Simulation summary

With HSE06, we obtain for trigonal DyLi3As2 [#164] (remark: 4f levels left out) a calculated band gap of 0.6 eV.